First-principles data

Task: estimate the DFT-PBEsol result for In2AlGaN4 in Cm (-1% biaxial strain in the (100) plane).
Answer: cell parameter a 12.27 angstrom, b lattice parameter 3.293 angstrom, unit cell dimension c 5.749 angstrom, mass per unit volume 6.158 g cm⁻³, mean nearest-neighbour distance 1.966 angstrom and minimum first-shell coordination distance d_min of Ga 1.948 angstrom

Task: estimate the DFT-PBE result for Tm6Hf3V4Pt intermetallic in #194.
Answer: cell parameter a 8.960 angstrom and unit cell dimension c 9.109 angstrom

Task: estimate the DFT-PBE result for Ga2AlAs3 (gallium aluminum arsenide) in #156 (P3m1 order with 17% unlike pairs).
Answer: cell parameter a 4.049 angstrom, unit cell dimension c 20.00 angstrom, mass per unit volume 4.575 g cm⁻³ and mean nearest-neighbour distance 2.483 angstrom

Task: estimate the PBE+D3(BJ) result for TaMo3S8 (tantalum molybdenum sulfide) in #44 (-0.5% uniaxial strain along [010]).
Answer: cell parameter a 3.191 angstrom, b lattice parameter 23.77 angstrom, unit cell dimension c 5.531 angstrom, mass per unit volume 5.740 g cm⁻³, mean nearest-neighbour distance 2.409 angstrom and minimum first-shell coordination distance d_min of Mo 2.406 angstrom

Q: What does DFT-PBEsol give for In2AlGaAs4 (indium aluminum gallium arsenide) in #6 (+1.5% uniaxial strain along [100])?
A: The cell parameter a is 7.273 angstrom, the b lattice parameter is 4.121 angstrom, the unit cell dimension c is 20.39 angstrom, the mass per unit volume is 5.102 g cm⁻³, the mean nearest-neighbour distance is 2.504 angstrom and the minimum first-shell coordination distance d_min of Al is 2.460 angstrom.

Task: estimate the DFT-r2SCAN result for ZnCdSSe in #6 (+2% uniaxial strain along [010]).
Answer: cell parameter a 7.038 angstrom, b lattice parameter 4.134 angstrom, unit cell dimension c 7.046 angstrom, mass per unit volume 4.969 g cm⁻³, mean nearest-neighbour distance 2.436 angstrom and minimum first-shell coordination distance d_min of Cd 2.535 angstrom

Q: What does DFT-PBEsol give for W2GeSi3 in Amm2?
A: The cell parameter a is 4.569 angstrom, the b lattice parameter is 4.569 angstrom, the unit cell dimension c is 7.910 angstrom, the mass per unit volume is 10.55 g cm⁻³ and the mean nearest-neighbour distance is 2.609 angstrom.

Task: estimate the DFT-PBE result for Al2SeS in #31 (-1% uniaxial strain along [001]).
Answer: cell parameter a 3.748 angstrom, b lattice parameter 5.861 angstrom, unit cell dimension c 9.272 angstrom, mass per unit volume 2.690 g cm⁻³, mean nearest-neighbour distance 2.353 angstrom and minimum first-shell coordination distance d_min of Se 2.435 angstrom

Q: What does DFT-PBEsol give for CdPtH6 (cadmium platinum hydride) in #148 (at 3 GPa)?
A: The cell parameter a is 4.421 angstrom, the unit cell dimension c is 11.77 angstrom, the mass per unit volume is 7.842 g cm⁻³, the mean nearest-neighbour distance is 1.690 angstrom, the minimum first-shell coordination distance d_min of Cd is 2.047 angstrom and the d_max from Cd to its first coordination shell is 2.047 angstrom.

Task: estimate the PBE+D3(BJ) result for Mg2AsI in #160.
Answer: cell parameter a 4.405 angstrom, unit cell dimension c 21.89 angstrom, mass per unit volume 3.393 g cm⁻³ and mean nearest-neighbour distance 2.602 angstrom

Task: estimate the DFT-PBE result for BiMn2ScO6 (bismuth manganese scandium oxide) in #146 (-2.4% biaxial strain in the (0001) plane).
Answer: cell parameter a 5.266 angstrom, unit cell dimension c 14.59 angstrom, mass per unit volume 6.537 g cm⁻³, mean nearest-neighbour distance 2.024 angstrom, minimum first-shell coordination distance d_min of Bi 2.343 angstrom and d_max from Bi to its first coordination shell 2.421 angstrom

Q: What does DFT-PBEsol give for MgZnO2 (magnesium zinc oxide) in #99 (+0.75% uniaxial strain along [001])?
A: The cell parameter a is 2.997 angstrom, the unit cell dimension c is 12.81 angstrom, the mass per unit volume is 5.270 g cm⁻³, the mean nearest-neighbour distance is 2.116 angstrom, the minimum first-shell coordination distance d_min of Mg is 2.111 angstrom and the d_max from Mg to its first coordination shell is 2.134 angstrom.